Simulation summary

compound & space group & case & experiment & functional & remark & formation enthalpy [eV atom⁻¹] \\
\hline
tetragonal AlZn$_5$Ag$_2$ & I4/mmm, no. 139 & started as I4mm & - & SevenNet-0 (machine-learned potential) & - & -0.06 \\
Ce$_{4}$CuIn$_{3}$ & P4/mmm, tetragonal & - & - & PBEsol & - & -0.26 \\
monoclinic Zn$_4$Ag$_2$Sc$_8$MgLi & P2/m, no. 10 & - & - & WC & doubtful: it includes the strain energy of another functional's geometry & -0.24 \\
tetragonal Ta$_4$As$_5$ & I4/m, no. 87 & - & - & r2SCAN & - & -0.30 \\
rhombohedral Cr$_2$HfC$_2$ & R$\bar{3}$m, no. 166 & - & - & PBEsol & - & -0.29 \\
tetragonal ordered Ba$_{2.5}$Sr$_{0.5}$LaZn$_4$ & I4/mmm, no. 139 & - & - & PET-MAD-S 1.6 (machine-learned potential) & - & -0.22 \\
Cu$_{2}$CdPbTe$_{4}$ & I$\bar{4}$2m, tetragonal & - & - & PBEsol & - & -0.12 \\
rhombohedral Ni$_3$PtS$_6$ & R3, no. 146 & - & - & r2SCAN & - & -0.38 \\
orthorhombic AuLa & Pnma, no. 62 & - & - & PBEsol & - & -0.80 \\
orthorhombic MoV$_2$C$_2$ & Cmc2$_1$, no. 36 & - & - & LDA & doubtful: it includes the strain energy of another functional's geometry & -0.43 \\
rhombohedral Y$_2$AsPO$_6$ & R3m, no. 160 & - & - & MACE-MPA-0+D3(BJ) (machine-learned potential) & - & -2.67 \\
monoclinic AlIrCl$_6$ & C2/m, no. 12 & - & - & rev-vdW-DF2 & - & -1.18 \\
monoclinic ZnCd$_5$S$_5$Se & Cm, no. 8 & - & - & PET-OMat-S+D3(BJ) (machine-learned potential) & - & -0.68 \\
SrPbNb4O12 & P2/m & - & - & r2SCAN & - & -2.90 \\
CrAg4 & P-1 & - & - & PET-OMat-S (machine-learned potential) & - & 0.19 \\
monoclinic LuSr$_2$SbO$_6$ & C2/m, no. 12 & - & - & WC & doubtful: it includes the strain energy of another functional's geometry & -2.80 \\
monoclinic C$_5$H$_8$F$_4$N$_2$O & C2/c, no. 15 & - & - & r2SCAN & doubtful: it includes the strain energy of another functional's geometry & -0.26 \\
MnCoNbSi2 & I-4m2 & - & - & r2SCAN & not the ground state; doubtful & -0.38 \\
hexagonal NiRh$_2$Mo$_3$ & P$\bar{6}$m2, no. 187 & - & - & vdW-DF-C09 & doubtful: it includes the strain energy of another functional's geometry & -0.03 \\
orthorhombic IrLu$_5$LaTe$_2$ & Amm2, no. 38 & - & - & r²SCAN+SOC & - & -0.85 \\
hexagonal Ti$_3$ScN$_4$ & P6$_3$/mmc, no. 194 & - & - & BEEF-vdW & doubtful: it includes the strain energy of another functional's geometry & -1.67 \\
L10-ordered AuFe & - & - & - & GAM & - & 0.21 \\
tetragonal ZnSc$_2$YN & P4/mmm, no. 123 & - & - & mBEEF & - & -0.99 \\
orthorhombic Al$_8$Ni$_2$Rh$_4$PtIr & Imm2, no. 44 & - & - & PET-OMat-S (machine-learned potential) & - & -0.91 \\
tetragonal ZnY$_3$N & P4/mmm, no. 123 & - & - & PBEsol & - & -0.82 \\
Au8In2Bi & P-1 & - & - & r2SCAN & - & -0.06 \\
C2H14F4O5SeZr & P-1 & - & - & SevenNet-0+D3(BJ) (machine-learned potential) & - & -1.30 \\
tetragonal calcium metaniobate (CaNb$_2$O$_6$) & P4/mmm, no. 123 & - & CaNb2O6 (Pbcn): formation enthalpy -2675.2 kJ/mol (298 K) & r2SCAN & - & -3.11 \\
tetragonal Mn$_5$WHf$_4$ & P4/mmm, no. 123 & - & - & PBEsol & - & -0.13 \\
hexagonal ordered WSe$_{1.5}$Te$_{0.5}$ & P$\bar{6}$m2, no. 187 & - & - & PBEsol & doubtful: it includes the strain energy of another functional's geometry & -0.45 \\
tetragonal In$_3$ZnPt$_4$Y$_2$ & P$\bar{4}$m2, no. 115 & - & - & SCAN & doubtful: it includes the strain energy of another functional's geometry & -0.87 \\
orthorhombic HgAgF$_5$ & Immm, no. 71 & - & - & SCAN+rVV10 & doubtful: it includes the strain energy of another functional's geometry & -1.29 \\